RPBE on r²SCAN geometries run on hexagonal HfB₂ [P6/mmm, #191], interstitial Mo (Moᵢ) diffusion (remark: not checked against measurements) finished: energy of the true interstitial relative to the lowest-energy configuration, in which it occupies a host site = 1.23 eV
optB86b-vdW on r²SCAN geometries run on cubic NbC [Fm3̄m, #225], interstitial Na (Naᵢ) diffusion (remark: not checked against measurements) finished: energy of the true interstitial relative to the lowest-energy configuration, in which it occupies a host site = 0.66 eV
PBEsol on r²SCAN geometries run on hexagonal Pd₂Si [P6̄2m, #189], interstitial Re (Reᵢ) diffusion (remark: not checked against measurements) finished: energy of the true interstitial relative to the lowest-energy configuration, in which it occupies a host site = 0.02 eV